Computed values

When an O vacancy near the interface of an amorphous HfO₂ layer on a MoS₂ monolayer (4-coordinated site (all Hf) in amorphous HfO₂, 4.3 Å away from interface 2) is calculated with r2SCAN+rVV10 (remark: one site in one model; shallow levels aren't counted; includes a wider rearrangement of the stack; a lower structure may be missing), the stable charge across the gap of monolayer MoS2 is 2 e.

We ran HISS on an O vacancy near the interface of an amorphous SiO₂ layer on a MoS₂ monolayer (2-coordinated site (all Si) in amorphous SiO₂, 4.0 Å away from interface 2) (remark: one site in one model; shallow levels aren't counted) and found that its stable charge across the gap of monolayer MoS2 is 0.00 e.